{"formula": "ZnSnSeTe", "sg": "Pm, no. 6", "xc": "DFT-PBEsol", "mean distance from the Zn site to its first shell of neighbours [Å]": 2.392}